RhMo (Cmmm, #65)
functional: PET-MAD-S 1.6 (machine-learned potential)
enthalpy of formation: -0.09 eV atom⁻¹

C<sub>7</sub>H<sub>3</sub>F<sub>2</sub>P (P2<sub>1</sub>/m, #11)
functional: LDA
computed smallest direct gap: 2.741 eV

CuMgS<sub>2</sub> (P3m1, #156)
functional: LDA
elastic constant C<sub>13</sub>: 61.75 GPa
elastic constant C<sub>33</sub>: 105.9 GPa
elastic constant C<sub>44</sub>: 2.23 GPa
VRH Poisson's ratio: 0.451

C<sub>10</sub>H<sub>10</sub>Br<sub>2</sub>N<sub>2</sub> (P-1, #2), at 4 GPa
functional: rVV10
longest C–neighbour distance in the first coordination sphere: 1.465 Å
volumetric change: -16.69 %

Cu<sub>4</sub>P<sub>3</sub>S<sub>4</sub> (P-1, #2), (001) in-plane biaxial strain of -1.6%
functional: MACE-MPA-0 (machine-learned potential)
ΔE vs. the undeformed cell: 1.825 meV per atom
average in-plane stress (tensile positive): -0.989 GPa

Co<sub>8</sub>TiY<sub>3</sub> (R3m, #160)
functional: PBEsol
computed bandgap energy: 0.00 eV

C<sub>4</sub>H<sub>9</sub>PO<sub>4</sub>S (Pc, #7), +3% axial strain in the [001] direction
functional: MACE-MPA-0+D3(BJ) (machine-learned potential)
ΔE vs. the undeformed cell: 0.435 meV per atom
uniaxial stress (tension positive): 0.423 GPa

NbMoTe4, sheet
functional: r2SCAN
density of electronic states g(E) within roughly 0.2 eV on either side of the Fermi level: 0.642 states/eV per atom

ZnCu<sub>2</sub>O<sub>4</sub> (I4<sub>1</sub>/a, #88)
functional: PBEsol
V/N: 9.7 Å³ per atom

InAlAu<sub>2</sub>O<sub>4</sub> (R-3m, #166), in the Au<sub>2</sub>AlGaO<sub>4</sub> lattice
functional: r2SCAN
average nearest-neighbor distance: 1.993 Å
mean distance d<sub>avg</sub> of the 6 nearest atoms from the In site: 2.077 Å

SnGaTi<sub>6</sub> (Pmm2, #25)
functional: PET-OMAD-S (machine-learned potential)
V/N: 16.6 Å³ per atom

K2OsO2F4 (C2/m)
functional: PBEsol
computed bandgap energy: 1.23 eV

GaIn<sub>2</sub>Sb<sub>3</sub> (C2/m, #12)
functional: r2SCAN
remark: doubtful: it relaxed to a cell whose proportions differ from the given one's by over 8%
V/N: 27.2 Å³ per atom

SnCu<sub>3</sub>CdMg (P6<sub>3</sub>mc, #186)
functional: HSE12
density of electronic states g(E) within roughly 0.4 eV on either side of the Fermi level: 0.175 states/eV per atom

In<sub>8</sub>AuAg (C222, #21)
functional: rVV10
remark: doubtful: it includes the strain energy of another functional's geometry
enthalpy of formation: -0.03 eV atom⁻¹

PbGe<sub>3</sub> (I-42d, #122), in the SnGe<sub>3</sub> lattice
functional: PBEsol
density of electronic states g(E) within roughly 0.2 eV on either side of the Fermi level: 0.069 states/eV per atom